DFT results

HSE06 on r²SCAN geometries predicts that an In atom (bonded to 5 O; to 4 O without the defect; 2.71 Å from the defect) at interstitial H (charge -1; as a hydroxyl; nearest metals In at 2.4 Å, In at 2.5 Å, Zn at 2.6 Å, In at 2.7 Å and In at 2.8 Å) in In-Zn-O in the amorphous phase (In:Zn at. ratio 2:1) (remark: such values missed their lab check, which had only other elements; a learned potential made the glass; it may ionize in a larger cell; metals trap two of the electrons, and in HSE06 such forms are almost never as stable as charge +1; includes a lasting rearrangement of the glass) has a quadrupole coupling C_Q of ¹¹⁵In of 206 MHz.
HSE06 on r²SCAN geometries gives an In atom (bonded to 6 O; 3.08 Å from the defect) at interstitial H (charge +1; as a hydroxyl; nearest metals In at 2.6 Å, In at 2.8 Å, In at 2.9 Å, In at 2.9 Å and In at 3.1 Å) in In-Zn-O in the amorphous phase (In:Zn at. ratio 5:1) (remark: such values missed their lab check, which had only other elements; a learned potential made the glass) a quadrupole coupling C_Q of ¹¹⁵In of 209 MHz.